Computed values

SiBrCl3 adsorbate on Mo3Si(110), Si-terminated by rev-vdW-DF2 (remark: an adsorbed state has a lower form, perhaps behind a barrier) => zero-point energy change on adsorption 0.01 eV, net Bader charge on the adsorbate -0.04 e, work function change on adsorption (one adsorbate per 1.35 nm²) -0.33 eV, highest harmonic wavenumber of the adsorbate 584 cm-1